Computed values

We ran r2SCAN on AgCsH6Ru (space group Cm) and found that its mean electron mass is 0.46 electron masses.
When Ir2Sc7Te2 (space group Imm2) is calculated with r2SCAN, the mean Bader basin volume (Sc) is 13.2 Å³, the mean Bader basin volume (Ir) is 38.7 Å³ and the mean Bader basin volume (Te) is 36.4 Å³.